Computed values

(111) surface of silicon with one H atop every top-layer Si atom, etch step I2(g) → I (on its neighbour I) + I (on the site's own Ge), with the surface's Ge-I parted, which frees I2 (the first reaction of I2 near the Ge-Si back bond of (*Si)GeI3), 1.15 nm^2 surface supercell by transition-state theory on r²SCAN+rVV10 (remark: this method missed its lab check on barriers; another bond may react more easily) -> log10 of the rate in s⁻¹ at which a free site reacts over the barrier with the gas at 1 Torr, 25 °C -6.6, log10 of the rate in s⁻¹ at which a free site reacts over the barrier with the gas at 1 Torr, 250 °C -2.9, log10 of the rate in s⁻¹ at which a free site reacts over the barrier with the gas at 1 Torr, 600 °C -0.7, log10 of the unimolecular rate constant in s⁻¹ at 25 °C, adsorbed state to transition state -5.0, log10 of the unimolecular rate constant in s⁻¹ at 250 °C, adsorbed state to transition state 2.6, log10 of the unimolecular rate constant in s⁻¹ at 600 °C, adsorbed state to transition state 6.6